First-principles data

crystal; symmetry; system; method; remark; formation energy [eV]
NbNiSn; F-43m; neutral Nb self-interstitial, 24-atom supercell, referenced to the pure elements; MS1; doubtful: it includes the strain energy of another functional's geometry; 1.61
manganese ditelluride (MnTe2); Cmcm; neutral Te vacancy defect, Te-rich limit, 24-atom supercell; r2SCAN+rVV10; -; 0.55